DFT results

Within r2SCAN, an In atom (bonded to 5 O at 2.09 to 2.13 Å) in amorphous InGaZnO₄ quenched at 270 K/ps (defect-free, quenched sample 7) (remark: such values missed their lab check, which had only other elements; a learned potential made the glass) is found to have a nuclear quadrupole interaction constant C_Q(¹¹⁵In) of 246 MHz and a η (EFG) of 0.33.